Calculated properties

monoclinic zirconia in P2$_{1}$/c, No. 14, (N$_\text{O}$ + v$_\text{O}$) complex, charge 0, spin 1/2, on the O site with 4 Zr at a mean 2.21 Å and the O site with 3 Zr at a mean 2.09 Å, about C1 symmetry, nucleus: Zr with 7 O at 2.06 to 2.28 Å, 3.39 Å from the atom with the most spin / r2SCAN on HSE06 geometries (remark: hardly checked against measurements for such a metal; much of the isotropic part may be the PAW potential's error; the isotropic part is numerically unsure by about 3 MHz; the orbital term is left out, and may be large; the isotropic part lacks core polarization; in a test radical the isotropic part was over 25% off the all-electron value) / isotropic ⁹¹Zr hyperfine coupling a: -8.00 MHz
monoclinic HZO in Pc, No. 7, point defect v$_\text{O}$, polar orthorhombic phase, Hf and Zr in alternate (001) planes, charge -1, spin 1/2, on the O site with 2 Hf and 2 Zr at a mean 2.19 Å, about C1 symmetry, nucleus: Zr with 6 O at 2.10 to 2.42 Å, with the most spin / PBEsol on HSE06 geometries (remark: hardly checked against measurements for such a metal; much of the isotropic part may be the PAW potential's error; the isotropic part is numerically unsure by about 3 MHz; the orbital term is left out, and may be large; the isotropic part lacks core polarization) / isotropic ⁹¹Zr hyperfine coupling a: 25.8 MHz
silicon-I, point defect Zr$_\text{i}$, charge +2, spin 1, about C3v symmetry, nucleus: Zr with 10 Si at 2.52 to 2.85 Å, part of the defect and with the most spin / PBEsol on HSE06 geometries (remark: hardly checked against measurements for such a metal; much of the isotropic part may be the PAW potential's error; the isotropic part is numerically unsure by about 3 MHz; the orbital term is left out, and may be large; the isotropic part lacks core polarization) / isotropic ⁹¹Zr hyperfine coupling a: 15.1 MHz
zircon (ZrSiO$_{4}$), point defect v$_\text{Si}$, charge -1, spin 1/2, about C1 symmetry, nucleus: Zr with 8 O at 1.98 to 2.39 Å, 3.21 Å from the atom with the most spin / DD-PBE0 on HSE06 geometries (remark: the state is in doubt; the isotropic part is numerically unsure by about 3 MHz; the isotropic part lacks core polarization) / isotropic ⁹¹Zr hyperfine coupling a: 3.80 MHz